Calculated properties

At the PBE0-D3(BJ) level, the gas-phase reaction Co(dmae)3 → Co(dmae)2 + dmae (dmae: 2-dimethylaminoethoxo) (remark: not checked against measurements; a ground state's spin is unsure) shows a BDE at 298 K of 147.0 kJ/mol and an entropy change of the reaction at 298 K and 1 bar of 201 J/(mol K).
At the ωB97M-V//PBE0-D3(BJ) level, the gas-phase reaction ZrCl3(acac) → ZrCl3 + acac (acac: acetylacetonato) (remark: not checked against measurements) shows a BDE at 298 K of 497.3 kJ/mol, a free energy change ΔG for the reaction at 298 K, 1 bar of 437 kJ/mol, a free energy change ΔG for the reaction at 500 K, 1 bar of 395 kJ/mol and a free energy change ΔG for the reaction at 700 K, 1 bar of 354 kJ/mol.
At the r2SCAN-D4//PBE0-D3(BJ) level, the gas-phase reaction AlF3 → AlF2 + F (remark: not checked against measurements) shows a BDE at 298 K of 629.1 kJ/mol.
At the ωB97M-V//PBE0-D3(BJ) level, the gas-phase reaction InCl2(NHEt) → InCl2 + NHEt (remark: not checked against measurements) shows a BDE at 298 K of 259.3 kJ/mol, a free energy change ΔG for the reaction at 298 K, 1 bar of 208 kJ/mol, a free energy change ΔG for the reaction at 500 K, 1 bar of 170 kJ/mol and a free energy change ΔG for the reaction at 700 K, 1 bar of 133 kJ/mol.
According to r2SCAN-D4//PBE0-D3(BJ), the gas-phase reaction CoBr2 → CoBr + Br has a BDE at 298 K of 366.4 kJ/mol.
At the ωB97M-V//PBE0-D3(BJ) level, the gas-phase reaction Hf(NMe2)3(StBu) → Hf(NMe2)3 + StBu (remark: not checked against measurements) shows a BDE at 298 K of 404.1 kJ/mol, a free energy change ΔG for the reaction at 298 K, 1 bar of 348 kJ/mol, a free energy change ΔG for the reaction at 500 K, 1 bar of 307 kJ/mol and a free energy change ΔG for the reaction at 700 K, 1 bar of 267 kJ/mol.
According to CCSD(T)//PBE0-D3(BJ), the gas-phase reaction SiF(OMe)3 → Si(OMe)3 + F has a BDE at 298 K of 688.7 kJ/mol.
According to ωB97M-V//PBE0-D3(BJ), the gas-phase reaction Te(SiH3)Cl → TeCl + SiH3 (remark: spin-orbit coupling is treated only roughly) has a BDE at 298 K of 245.1 kJ/mol, a free energy change ΔG for the reaction at 298 K, 1 bar of 204 kJ/mol, a free energy change ΔG for the reaction at 500 K, 1 bar of 175 kJ/mol and a free energy change ΔG for the reaction at 700 K, 1 bar of 147 kJ/mol.
At the ωB97M-V//PBE0-D3(BJ) level, the gas-phase reaction WF5(NHMe) → WF5 + NHMe (remark: not checked against measurements) shows a BDE at 298 K of 303.5 kJ/mol, a free energy change ΔG for the reaction at 298 K, 1 bar of 244 kJ/mol, a free energy change ΔG for the reaction at 500 K, 1 bar of 204 kJ/mol and a free energy change ΔG for the reaction at 700 K, 1 bar of 164 kJ/mol.
According to r2SCAN-D4//PBE0-D3(BJ), the gas-phase reaction Bi(SiH3)Cl2 → BiCl2 + SiH3 (remark: not checked against measurements) has a BDE at 298 K of 184.6 kJ/mol.
At the PBE0-D3(BJ) level, the gas-phase reaction MgCp2(AsH3) → MgCp2 + AsH3 (remark: not checked against measurements; a ligand is only loosely held) shows a BDE at 298 K of 7.1 kJ/mol and an entropy change of the reaction at 298 K and 1 bar of 86 J/(mol K).
According to PBE0-D3(BJ), the gas-phase reaction TaCl4I → TaCl4 + I has a BDE at 298 K of 207.0 kJ/mol and an entropy change of the reaction at 298 K and 1 bar of 138 J/(mol K).
At the r2SCAN-D4//PBE0-D3(BJ) level, the gas-phase reaction Ga(OEt) → Ga + OEt (remark: not checked against measurements) shows a BDE at 298 K of 382.2 kJ/mol.
According to r2SCAN-D4//PBE0-D3(BJ), the gas-phase reaction ZnMe(OSiMe3) → ZnMe + OSiMe3 (remark: not checked against measurements) has a BDE at 298 K of 428.0 kJ/mol.
At the ωB97M(2)//PBE0-D3(BJ) level, the gas-phase reaction Sc(SiMe3)Cl2 → ScCl2 + SiMe3 (remark: not checked against measurements) shows a BDE at 298 K of 214.7 kJ/mol.
According to CCSD(T)//PBE0-D3(BJ), the gas-phase reaction Nb(NtBu)(OMe)3 → Nb(NtBu)(OMe)2 + OMe (remark: not checked against measurements) has a BDE at 298 K of 445.5 kJ/mol.
According to r2SCAN-D4//PBE0-D3(BJ), the gas-phase reaction FeCpCl(CO)2 → FeCl(CO)2 + Cp (remark: not checked against measurements; a ground state's spin is unsure) has a BDE at 298 K of 301.9 kJ/mol.
At the PBE0-D3(BJ) level, the gas-phase reaction Ga(tBu)3 → Ga(tBu)2 + tBu (remark: not checked against measurements) shows a BDE at 298 K of 230.9 kJ/mol and an entropy change of the reaction at 298 K and 1 bar of 222 J/(mol K).
At the ωB97M(2)//PBE0-D3(BJ) level, the gas-phase reaction PH2(NMe2) → PH2 + NMe2 (remark: not checked against measurements) shows a BDE at 298 K of 284.8 kJ/mol.
At the ωB97M(2)//PBE0-D3(BJ) level, the gas-phase reaction GaCp3 → GaCp2 + Cp (remark: not checked against measurements; a species has a lower, rearranged form) shows a BDE at 298 K of 260.2 kJ/mol.
According to ωB97M(2)//PBE0-D3(BJ), the gas-phase reaction SnH3Me → SnH2Me + H has a BDE at 298 K of 320.8 kJ/mol.
According to CCSD(T)//PBE0-D3(BJ), the gas-phase reaction MoCl4(NMe2) → MoCl3(NMe2) + Cl has a BDE at 298 K of 225.5 kJ/mol.
At the ωB97M(2)//PBE0-D3(BJ) level, the gas-phase reaction AlH2(NMe2) → AlH(NMe2) + H (remark: not checked against measurements) shows a BDE at 298 K of 361.2 kJ/mol.
At the CCSD(T)//PBE0-D3(BJ) level, the gas-phase reaction Mo(CO)5(thf) → Mo(CO)4(thf) + CO (thf: tetrahydrofuran) shows a BDE at 298 K of 133.7 kJ/mol.
At the CCSD(T)//PBE0-D3(BJ) level, the gas-phase reaction LaCl3(PMe3) → LaCl3 + PMe3 (remark: not checked against measurements) shows a BDE at 298 K of 118.2 kJ/mol.
At the ωB97M-V//PBE0-D3(BJ) level, the gas-phase reaction Ni(allyl)(hfac) → Ni(allyl) + hfac (hfac: hexafluoroacetylacetonato) (remark: not checked against measurements; unsure, as CCSD(T) disagrees) shows a BDE at 298 K of 469.8 kJ/mol, a free energy change ΔG for the reaction at 298 K, 1 bar of 404 kJ/mol, a free energy change ΔG for the reaction at 500 K, 1 bar of 357 kJ/mol and a free energy change ΔG for the reaction at 700 K, 1 bar of 311 kJ/mol.
At the r2SCAN-D4//PBE0-D3(BJ) level, the gas-phase reaction HfPh(NMe2)3 → Hf(NMe2)3 + Ph (remark: not checked against measurements) shows a BDE at 298 K of 351.0 kJ/mol.
At the ωB97M(2)//PBE0-D3(BJ) level, the gas-phase reaction TiF4(py) → TiF4 + pyridine (py: pyridine) (remark: not checked against measurements) shows a BDE at 298 K of 84.0 kJ/mol.
According to CCSD(T)//PBE0-D3(BJ), the gas-phase reaction GeCl4(PMe3) → GeCl4 + PMe3 (remark: not checked against measurements) has a BDE at 298 K of 25.1 kJ/mol.
At the ωB97M-V//PBE0-D3(BJ) level, the gas-phase reaction Zn(EtCp)2 → Zn(EtCp) + EtCp (remark: not checked against measurements) shows a BDE at 298 K of 245.1 kJ/mol, a free energy change ΔG for the reaction at 298 K, 1 bar of 186 kJ/mol, a free energy change ΔG for the reaction at 500 K, 1 bar of 142 kJ/mol and a free energy change ΔG for the reaction at 700 K, 1 bar of 98 kJ/mol.
According to PBE0-D3(BJ), the gas-phase reaction CH2F2 → CHF2 + H has a BDE at 298 K of 405.2 kJ/mol and an entropy change of the reaction at 298 K and 1 bar of 124 J/(mol K).
According to PBE0-D3(BJ), the gas-phase reaction AlH3(NCMe) → AlH3 + MeCN (NCMe: acetonitrile) (remark: this method missed its lab check) has a BDE at 298 K of 91.2 kJ/mol and an entropy change of the reaction at 298 K and 1 bar of 124 J/(mol K).